intermediate of the gas-phase ligand exchange Nb((CH3)3CN)(N(CH3)2)3 + AlH(CH3)2 → NbH((CH3)3CN)(N(CH3)2)2 + Al(N(CH3)2)(CH3)2, on the singlet surface, new bonds made with the old ones still present by ωB97X-D3(BJ) -> scissile Nb–N bond distance 2.19 Å, MBO of the Nb–N bond that breaks in the reaction 0.53, scissile Al–H bond distance 1.66 Å, MBO of the Al–H bond that breaks in the reaction 0.58, r_Nb–H (bond formed during the reaction) 2.18 Å, Mayer bond order for the niobium–hydrogen bond established in the course of the reaction 0.29